thermal ALD of Mo on Mo(110) from MoH2Cp2, then O3, then H2 (doses: 10 Pa for 2 s then 100 Pa for 10 s then 100 Pa for 10 s, with 5 s purges) was studied in a mean-field microkinetic model on optB88-vdW//rev-vdW-DF2 (worse than guessing on published processes) (remark: this model missed its lab check; the model has no sink for the precursor's carbon, so any that stays limits growth; saturation is unsure, as dense layers rebuild the surface), where its T_low of the atomic layer deposition window, scanned from 50 to 400 °C equals 400 °C.

Within a mean-field microkinetic model on optB88-vdW//rev-vdW-DF2 (worse than guessing on published processes), thermal-mode ALD Ru on Ru(0001) (precursor: Ru(CH2CHCHCH2)(CO)3, co-reactant: N2H4) (doses: 10 Pa for 2 s then 100 Pa for 10 s, with 5 s purges) (remark: this model missed its lab check; the precursor already loosens a ligand as it lands; the model has no sink for the precursor's carbon, so any that stays limits growth) is found to have a T_low of the atomic layer deposition window, scanned from 50 to 400 °C of 350 °C.

thermal ALD of iridium on Ir(111) with IrCl(CO)3 as the precursor, followed by NH3 and then H2 (doses: 10 Pa for 2 s then 100 Pa for 10 s then 100 Pa for 10 s, with 5 s purges) was studied in a mean-field microkinetic model on optB88-vdW//rev-vdW-DF2 (worse than guessing on published processes) (remark: this model missed its lab check; the model has no sink for the precursor's carbon, so any that stays limits growth), where its T_low of the atomic layer deposition window, scanned from 50 to 400 °C equals 100 °C.

thermal ALD of RhSi on Si-terminated MnP-type RhSi(011) (axes b < a < c) from [RhCl(CO)2]2, then SiH4 (doses: 10 Pa for 2 s then 100 Pa for 10 s, with 5 s purges) was studied in a mean-field microkinetic model on r²SCAN+rVV10//rev-vdW-DF2 (worse than guessing on published processes) (remark: this model missed its lab check; growth from the precursor alone may be false; the model has no sink for the precursor's carbon, so any that stays limits growth; some by-products' volatility is assumed; saturation is unsure, as dense layers rebuild the surface; a dose's limit may be the assumed depth at some temperatures), where its T_low of the atomic layer deposition window, scanned from 50 to 400 °C equals 250 °C.